Calculated properties

monoclinic Mn4FeGa [C2/m, no. 12]
functional: DFT-r2SCAN
density of states at the Fermi level: 0.403 per eV per atom

orthorhombic CaNiGe [Pnma, no. 62]
functional: DFT-r2SCAN
density of states at the Fermi level: 0.633 per eV per atom